Calculated properties

When Fe2 Mn3 Ni1 Pt2 [Pmm2] is calculated with GGA-PBEsol, the spin polarization near E_F is 19.77 % and the largest local spin magnetic moment μ_spin is 2.836 μB.

We ran GGA-PBEsol on Ag1 Nb4 Ru5 [C2/m] and found that its formation energy is -0.10 eV atom⁻¹.

We ran MACE-MPA-0 (machine-learned potential) on Bi1 Ga1 Ni2 O6 [R3] (-1.2% equibiaxial strain in (11-20)) and found that its strain energy is 2.960 meV/atom and its avg. in-plane stress (+ = tension) is -3.553 GPa.

We ran r²SCAN on HgBe2Te3 [Imm2] and found that its orientationally averaged effective hole mass (harmonic average) is 0.316 mₑ, its G_VRH is 29.40 GPa, its modulus of elasticity (Hill average) is 74.28 GPa, its ν_H is 0.263 and its longitudinal wave velocity of the polycrystalline aggregate is 3.800 km s⁻¹.

We ran HSE on O6 Sr1 Ta2 [P-31m] (-1.2% equibiaxial strain in (10-10)) and found that its theoretical direct band gap is 6.044 eV, its strain energy is 2.444 meV/atom and its avg. in-plane stress (+ = tension) is -2.046 GPa. In experiments on unstrained O6 Sr1 Ta2 (orthorhombic, Pnma), the band gap is 4.4 eV.

We ran GGA-PBEsol on Co21 Ni1 Pt2 [Immm] and found that its electronic density of states near the Fermi level (within about 0.4 eV) is 1.137 states/eV per atom, its spin polarization near E_F is -61.14 % and its largest local spin magnetic moment μ_spin is 1.744 μB.

We ran MS0 on Cl10 Ge4 H6 Sn4 [P-1] (remark: doubtful: it includes the strain energy of another functional's geometry) and found that its formation energy is -0.43 eV atom⁻¹.

When Cd2 Mg1 Y2 Zn2 [P1] is calculated with PET-OMat-S (machine-learned potential), the mean atomic volume is 22.6 Å³ per atom.

When Hg1 In1 P1 Te1 [R3m] is calculated with SOGGA, the C33 is 101.3 GPa, the C44 is 15.81 GPa, the ν_H is 0.338, the longitudinal wave velocity of the polycrystalline aggregate is 3.450 km s⁻¹, the shear sound speed (polycrystalline) is 1.706 km s⁻¹ and the Debye temperature from elastic constants is 185.3 K.

We ran DFT-LDA on In3 S2 Se1 Te1 [P-1] (P-1 atomic arrangement with 60% mixed pairs) (remark: doubtful: it includes the strain energy of another functional's geometry) and found that its total energy minus that of the P-1 configuration in which 80% of pairs are unlike is 2.290 meV/atom.

When Au2 Hg1 S3 Se1 Si1 [Cm] (in the Ag2HgSiS3Se lattice) is calculated with GGA-PBEsol, the incompressibility is 35 GPa.

When Cd1 Co2 In2 Mg1 Ni2 [P-4m2] (at 8 GPa) is calculated with r²SCAN (remark: doubtful), the mean atomic volume is 14.0 Å³ per atom.

We ran HSE on Co6 Ge2 Ni1 Si2 [P3m1] and found that its electronic density of states near the Fermi level (within about 0.4 eV) is 0.264 states/eV per atom, its spin polarization near E_F is -22.00 % and its largest local spin magnetic moment μ_spin is 2.158 μB.

When SbIr7 [Fm-3m] is calculated with SevenNet-0 (machine-learned potential), the incompressibility is 314 GPa.

We ran HSE on Au1 C2 Ge1 W4 [P-6m2] and found that its theoretical band-gap energy is 0.00 eV.

When Sr4MgO5 [I4/m] is calculated with rigid-ion Morse (force field), the incompressibility is 82 GPa.